Calculated properties

* ordered Ga₀.₇₅Al₀.₂₅P [#215], Zn_Al, an ordered alloy, in the growth that favours it most, with chemical potentials relative to the elements of -0.2 eV for Zn and -1.1 eV for Al: r²SCAN with HSE06 band edges + a hydrogenic model with r²SCAN's band mass (remark: not checked against measurements) formation energy with Fermi level at valence band top (charge 0) 1.00 eV
* N dangling bond backed by two Si, with the N replaced by Se, near the interface of Si₃N₄ on polar GaN, 2.5 Å into the amorphous Si3N4 from interface 2, the N face, (000-1), of GaN against Si3N4: HSE06 (remark: one site in one model) net spin moment (charge state +1) 1 μB, length of the Se atom's shortest bond, to Si (charge state +1) 2.213 Å, intrinsic atomic orbital (IAO) charge of the Se atom (charge state +1) -0.19 e, largest Hirshfeld spin of one atom, on Se (charge state +1) 0.57 μB